DFT results

- Cr3Sn in Pm-3n, cubic: hybrid DFT (HSE06) DOS within ~0.2 eV of EF 0.586 states/eV per atom, arithmetic mean of the Voigt and Reuss shear moduli 95.08 GPa, Young's modulus (Voigt–Reuss–Hill average) 250.8 GPa, C11 369.7 GPa, C12 160.9 GPa, C44 89.34 GPa
- BaZrAs2 in P63/mmc: vdW-DF2 DOS within ~0.2 eV of EF 0.184 states/eV per atom
- YZrPt2 in P4/mmm, tetragonal: SCAN+rVV10 DOS within ~0.2 eV of EF 0.762 states/eV per atom, mean Fermi speed 5.006 10⁵ m/s
- TiW2Al6 in C222, orthorhombic, at p = 12 GPa: SCAN DOS within ~0.2 eV of EF 0.753 states/eV per atom